Computed values

formula, symmetry, functional, result
RhPtAu2, P4mm, r²SCAN, N(EF) 0.62 per eV per atom
CrRh5Ir2, I4/mmm, r²SCAN, enthalpy of formation -0.1 eV per atom
Na2Tl2Se3, No. 12, r²SCAN+rVV10, ⟨V_Bader⟩(Na) 10.4 Å³; ⟨V_Bader⟩(Tl) 31.5 Å³; ⟨V_Bader⟩(Se) 39.3 Å³
Nb4ZnSnC2, No. 187, r²SCAN, n(Sn 5p) per atom summed over filled states 2.7; centre of gravity of the occupied Sn 5p states with respect to the Fermi energy -3.95 eV; n(C 2p) per atom summed over filled states 3.2; centre of gravity of the occupied C 2p states with respect to the Fermi energy -4.71 eV
Y3Mg3CuAg2, No. 189, r²SCAN, ⟨V_Bader⟩(Y) 18.5 Å³; ⟨V_Bader⟩(Mg) 9.6 Å³; ⟨V_Bader⟩(Cu) 41.1 Å³; ⟨V_Bader⟩(Ag) 39.8 Å³
Ti6CrIr5, Cmmm, r²SCAN, interband contribution to ε2 at 0.5 eV 44; interband contribution to ε2 at 0.75 eV 28; interband contribution to ε2 at 1 eV 28; interband contribution to ε2 at 1.25 eV 29; interband contribution to ε2 at 1.5 eV 28; interband contribution to ε2 at 2 eV 36
SrZn2Cl6, C2/c, r²SCAN+rVV10, enthalpy of formation -1.9 eV per atom
CaAgSb, No. 62, r²SCAN, n(Ag 4d) per atom summed over filled states 9.9; Ag 4d-band center vs. VBM (occupied states) -5.42 eV; n(Sb 5s) per atom summed over filled states 1.7; Sb 5s-band center vs. VBM (occupied states) -9.97 eV; n(Sb 5p) per atom summed over filled states 4.7; Sb 5p-band center vs. VBM (occupied states) -2.90 eV